First-principles data

PET-OMAD-S (machine-learned potential) run on tantalum lead sulfide TaPbS2 (P63/mmc), Sb_Pb center, sublattice concentration 1/8 finished: substitution energy E_sub = 0.26 eV